DFT results

Within PBEsol, Mg2GeSiP4 (I-4) is found to have a calculated direct band gap of 1.299 eV. Within HSE06, WOF4 (C2/c) is found to have a calculated direct band gap of 6.246 eV. HfMo2Se8 (P-3m1, #164) was studied in sX-LDA, where its calculated direct band gap equals 0.639 eV and its hole effective mass mh* harmonically averaged over directions equals 0.523 m₀. Within BEEF-vdW, Tl2Rb2TeSe (C2/c, #15) (lattice fixed to that of Cs2Rb2TeSe) is found to have a calculated direct band gap of 1.141 eV.